{"compound": "Mg(BF4)2", "space_group": "P-3m1", "method": "r²SCAN", "static k value": 3.5}
{"compound": "PdAs2", "space_group": "C2/c", "method": "r²SCAN", "magnetization M [μB/atom]": 0.00}
{"compound": "RuBeSi(100) slab", "space_group": "Fdd2", "method": "r²SCAN", "specific surface energy [J/m^2]": 2.28}
{"compound": "CsBiSc2O6", "space_group": "R-3", "method": "DD-RSH-CAM with spin-orbit coupling", "computed lowest direct band-to-band transition energy minus band gap in DD-RSH-CAM [eV]": 0.22}